{"formula": "K2Cd2SSe2", "sg": "#12", "xc": "PET-OMAD-S (machine-learned potential)", "bulk modulus [GPa]": 21}
{"formula": "rock-salt scandium monosulfide", "sg": "#225", "xc": "LDA", "bulk modulus [GPa]": 119}
{"formula": "Ca2SiSe2S2", "sg": "#9", "xc": "PET-OMat-S (machine-learned potential)", "bulk modulus [GPa]": 33}
{"formula": "RhTeS2", "sg": "#12", "xc": "HISS", "bulk modulus [GPa]": 106}
{"formula": "MgCd2Zn3S6", "sg": "#156", "xc": "MACE-MPA-0 (machine-learned potential)", "bulk modulus [GPa]": 59}
{"formula": "WSiC2", "sg": "#26", "xc": "SevenNet-0 (machine-learned potential)", "bulk modulus [GPa]": 213}
{"formula": "Ca4Co2NiPtN4", "sg": "#69", "xc": "PBEsol", "bulk modulus [GPa]": 121}
{"formula": "MnAlSn", "sg": "Pnma", "xc": "PBEsol", "bulk modulus [GPa]": 138}